DFT results

[r²SCAN] TaTiW2 [Pmma, #51], 2/2 SL: heat of formation = 0.02 eV atom⁻¹
[r²SCAN] C15 TiCo2: N(E) within ~0.4 eV of EF = 1.321 states/eV per atom